Simulation summary

- Ba$_2$O$_4$Sn (space group I4/mmm): PBE softest optical mode frequency at q = 0 (negative if unstable) 84.19 cm-1, average electronic part of the relative permittivity 4.356, orientationally averaged refractive index in the long-wavelength limit 2.087, optical birefringence (extraordinary minus ordinary) 0.024
- W2CoCu (space group P4/mmm): PBEsol mass per unit volume 15.45 g/cm^3, mean NN distance 2.618 angstrom, a-axis lattice constant 2.660 angstrom, cell length c 7.449 angstrom, mean distance d$_{avg}$ of the 14 nearest atoms from the W site 2.799 angstrom
- Cd3Zn5 (space group Pmm2): PBEsol volume 16.7 A^3/atom
- SSeSn (space group Imma): PBEsol calculated minimum direct band gap 0.387 eV